Computed values

## CuPd(110) on SrF2(111) (fluorite structure)
r2SCAN+rVV10 with HSE06 band edges results
electron Schottky barrier: 3.84 eV